Calculated properties

HSE06 hybrid DFT gives diffusion of interstitial Cu in orthorhombic Si2N2O (Cmc2_1) (q=0, unpaired electrons: 1) a migration barrier along [0 0 1] of 0.28 eV. r2SCAN with HSE06 band edges predicts that F vacancy in CaInF5 (C2/c) (site 8f at 0.24 0.03 0.63) (remark: further charges may be stable) has a trap level E_t − E_v (+1/0) of 5.53 eV, a trap depth E_c − E_t (+1/0) of 1.84 eV, a trap level E_t − E_v (0/−1) of 5.78 eV and a trap depth E_c − E_t (0/−1) of 1.59 eV. r2SCAN meta-GGA gives YCrB4 (211) (Pbam) (YCrB4-terminated, with YCrB4 beneath) an electron work function of 4.07 eV. r2SCAN+rVV10 gives the (100) surface of InBi (P4/nmm) (ending in InBi over InBi) a Δz of surface In (positive away from the slab center) of -0.12 Å and a Δz of surface Bi (positive away from the slab center) of 0.00 Å. r2SCAN meta-GGA gives FeSi-type ReSi a DOS at E_F with SOC of 0.69 per eV per atom. r2SCAN+rVV10 with HSE06 band edges predicts that NaP15 (P-1) has an E_C − E_F at the n-type dopability limit of 0.07 eV. r2SCAN+rVV10 with HSE06 band edges gives the Li_Ca defect in SrCa2P2 (P-3m1) a trap level E_t − E_v (+3/0) of 0.06 eV, a trap depth E_c − E_t (+3/0) of 2.26 eV, a trap level E_t − E_v (0/−1) of 0.45 eV and a trap depth E_c − E_t (0/−1) of 1.87 eV. r2SCAN meta-GGA gives MgAl10O16 (11-20) (R3m) (terminated by a half layer of Al4O8, with MgAl6O8 beneath) an energy of occupied surface states above the valence band maximum of 0.58 eV, a lowest empty surface level below the bottom of the conduction band of 1.18 eV and an isotropic part of the surface stress tensor (positive for tension) of 1.3 N/m. HSE06 hybrid DFT predicts that the Zn_Sn-N_O associate in rutile SnO2 (P4_2/mnm) (remark: N_O(+4) may not be converged; the host may rearrange around N_O(+4)) has a binding energy (energy released on pairing) for (N_O–Zn_Sn) (q = +3) formed from N_O (q = +4) + Zn_Sn (q = -1) of 6.22 eV. RPA+ on r2SCAN's orbitals predicts that diffusion of interstitial Ca in ZnSe (q=+2) (remark: this method missed its lab check) has an energy barrier for migration in three dimensions of 1.17 eV. HSE06 hybrid DFT predicts that the Ca_Hf-Al_Hf associate in monoclinic HfO2 has a binding energy (energy released on pairing) for Fermi level in the middle of the gap of -0.02 eV and a binding energy (energy released on pairing) for Fermi level at the conduction band minimum of -0.02 eV. r2SCAN with HSE06 band edges predicts that interstitial Ca in CaBi2O4 (C2/m) (remark: further charges may be stable) has a trap level E_t − E_v (+2/+1) of 2.85 eV, a trap depth E_c − E_t (+2/+1) of 0.06 eV, a trap level E_t − E_v (+1/0) of 2.90 eV and a trap depth E_c − E_t (+1/0) of 0.02 eV. r2SCAN meta-GGA predicts that diffusion of interstitial Ni in corundum Al2O3 (R-3c) (q=+2, unpaired electrons: 2) (remark: By the program's test, r2SCAN's top is a crossing of two electronic states, and not a smooth saddle) has a 3D migration energy barrier E_m of 3.44 eV. HSE06 hybrid DFT gives TlLuSe2 (01-12) (R-3m) (Se-terminated, with TlLu beneath, from the bulk band edges) a VBM depth below vacuum of 5.26 eV. r2SCAN with HSE06 band edges gives the Mo_i defect in BaMo4O8(PO4)2 (I-42m) (remark: further charges may be stable) a ZPL energy for hole capture by the -2 charge state of 2.68 eV, a lattice reorganization energy λ (h⁺ capture, initial q = -2) of 0.99 eV, a mean phonon energy E_ph for capture of a hole by the -2 charge state of 54 meV, a classical barrier height E_b for nonradiative h⁺ capture at q = -2 of 0.72 eV, a PL peak position for radiative hole capture by the -2 charge state of 1.69 eV and a PL band width W(300 K) for hole capture by the -2 state of 0.62 eV. r2SCAN+rVV10 with HSE06 band edges gives As on S's site in Cs2Ba3Cu2Sb2S10 (C2/m) (site 8j at 0.06 0.14 0.74) (remark: further charges may be stable) a PL band width W(300 K) for hole capture by the -1 state of 0.35 eV.